Computed values

Compound; Symmetry; Case; Theory; Remark; Result
Mg3PdGa2Al3; P31m; -; WC; -; density of states N(E) averaged over approximately E_F ± 0.4 eV 0.352 states/eV per atom
(100)-oriented YCu2Si2 surface; I4/mmm; 3.9 Å thick film; PBEsol; -; vacuum work function 4.11 eV
Ag3Zn3Al; P6_3/m; neutral zinc-on-aluminum antisite defect, pure-element reservoirs, 28-atom supercell; N12; doubtful: it includes the strain energy of another functional's geometry; formation energy E_f -0.04 eV
Cs2BaI4; C2/m; -; HSE06; -; theoretical electronic band gap 4.46 eV
Hg2SeTe; Pmn21; (100) surface, 13.4 Å film; GW (G0W0@PBE); -; theoretical electronic band gap 0.81 eV
(100)-oriented RuAl3 surface; P4_2/mnm; 9.7 Å thick film; HSE06; -; vacuum work function 4.08 eV
Y3Ge2; P4/mbm; -; r2SCAN; -; theoretical electronic band gap 0.00 eV
ZrV2Ga4; I4/mmm; tantalum at the zirconium position, 1/4 substitution; MACE-MPA-0 (machine-learned potential); -; energy of substitution 1.55 eV
TiSnS3Se; -; neutral selenium vacancy (next to 2 Sn and 1 Ti) in a sheet, 36-atom host supercell; GAM; -; "total magnetic moment per cell 2 Bohr magnetons; highest spin moment of any atom 0.512 Bohr magnetons"
(10-10)-oriented Hf2V3Fe surface; P6_3/mmc; 8.9 Å thick film; r2SCAN; -; surface energy σ 2.55 J m⁻²
V5B2P; I4/mcm; neutral hydrogen interstitial, pure-element reservoirs, 32-atom supercell; r2SCAN; -; formation energy E_f -0.42 eV
(010)-oriented NbMo4 surface; Fmmm; 9.0 Å thick film; HISS; doubtful: it includes the strain energy of another functional's geometry; surface energy σ 3.30 J m⁻²
NbCo2; Fd-3m; Ru substituting for Nb, 1 in 8; PBEsol; -; "a-axis length 6.624 Å; mean dopant–neighbour distance over the 16 closest atoms 2.743 Å; relative change in volume per atom -0.967 %"
Fe7Ni; R-3m; neutral Fe vacancy (site 2 of 4), 32-atom cell; PBEsol; -; "density of states N(E) averaged over approximately E_F ± 0.4 eV 1.039 states/eV per atom; spin polarization around the Fermi energy -12.10 %; total magnetic moment per cell 68.05 Bohr magnetons; highest spin moment of any atom 2.712 Bohr magnetons"
(100)-oriented La2Mn2O3Se2 surface; I4/mmm; 4.0 Å thick film; WC; not the ground state; IP 4.16 eV
U2SbN2; I4/mmm; (100) surface, 5.7 Å film; PBEsol; -; net spin moment 0.74 μ_B/atom